Compound; Symmetry; Case; Theory; Remark; Result
(101) tetragonal Mo3 W4 surface; I4/mmm, No. 139; 9.3-Å-thick slab; LDA; doubtful; near-Fermi-level density of states (DOS, window half-width ≈ 0.2 eV) 0.784 states/eV per atom
Pt2AgZn; P4/mmm; -; PBEsol; -; "near-Fermi-level density of states (DOS, window half-width ≈ 0.2 eV) 0.350 states/eV per atom; average Fermi velocity 8.889 10⁵ m/s"
monoclinic ordered Sn0.5Ge0.5Se2; P2/m, No. 10; two-dimensional (2D) nanosheet, layer count 2; PBE+D3(BJ); doubtful; near-Fermi-level density of states (DOS, window half-width ≈ 0.2 eV) 0.103 states/eV per atom
monoclinic Mo1 S4 Ta1; Pm, No. 6; two-dimensional (2D) nanosheet, layer count 2; PBE; -; near-Fermi-level density of states (DOS, window half-width ≈ 0.2 eV) 0.430 states/eV per atom
(100) tetragonal Mn2 Sb1 surface; P4/nmm, No. 129; 7.7-Å-thick slab; PBEsol; not the ground state; "near-Fermi-level density of states (DOS, window half-width ≈ 0.2 eV) 0.927 states/eV per atom; spin polarization near the Fermi level -12.03 %; largest local magnetic moment (spin contribution) 3.377 μ_B"
rock-salt TiN; Fm-3m; (110) surface, 8.9 Å film; vdW-DF; -; near-Fermi-level density of states (DOS, window half-width ≈ 0.2 eV) 0.398 states/eV per atom
C54 TiSi2; Fddd; (001) surface, 10.7 Å film; PBE; -; near-Fermi-level density of states (DOS, window half-width ≈ 0.2 eV) 0.588 states/eV per atom
Hf5NbC6; C2/m; (010) surface, 9.8 Å film; PW91; -; near-Fermi-level density of states (DOS, window half-width ≈ 0.2 eV) 0.340 states/eV per atom
W2MoSi6; C2/m; (100) surface, 3.9 Å film; r²SCAN+SOC; -; near-Fermi-level density of states (DOS, window half-width ≈ 0.2 eV) 0.777 states/eV per atom
triclinic Br3 Ti1; P-1, No. 2; two-dimensional (2D) nanosheet, layer count 2; PBE+D3(BJ); doubtful; "near-Fermi-level density of states (DOS, window half-width ≈ 0.2 eV) 0.454 states/eV per atom; spin polarization near the Fermi level 99.94 %"
(110) monoclinic Co1 Mn1 Sb4 surface; P2/m, No. 10; 8.6-Å-thick slab; PBEsol; -; "near-Fermi-level density of states (DOS, window half-width ≈ 0.2 eV) 0.618 states/eV per atom; spin polarization near the Fermi level -8.43 %; largest local magnetic moment (spin contribution) 2.866 μ_B"
monoclinic Al2 Co1 Ni1; P21, No. 4; -; r2SCAN; -; near-Fermi-level density of states (DOS, window half-width ≈ 0.2 eV) 0.733 states/eV per atom